Computed values

With r2SCAN, we obtain for a gallium substitutional on magnesium in barium magnesium hydride (BaMgH4) in Cmcm, No. 63 (1-in-8 replacement) a substitution energy E_sub of 2.39 eV.